When BiGaO3(010) on a MgB9N(0001) substrate is calculated with r²SCAN+rVV10, the work of separation is 1.21 J/m², the shortest distance across is 1.39 Å and the interface dipole is -1.68 eV.